First-principles data

crystal & system & theory & isotropic ¹³C hyperfine coupling a [MHz] & axial ¹³C hyperfine coupling b (A∥ = a + 2b) [MHz] & net spin on the atom (in its Voronoi cell) [electrons] \\
\hline
4H-silicon carbide & defect pair of F on the C site and vanadium on the Si site, 4H polytype, charge +2, spin 1, on the hexagonal site of C and the quasi-cubic site of Si, about C1 symmetry, nucleus: C with 3 Si at 1.86 to 1.87 Å and 1 V at 2.03 Å, 2.03 Å from the atom with the most spin & PBEsol on HSE06 geometries & -12.9 & -0.50 & -0.001 \\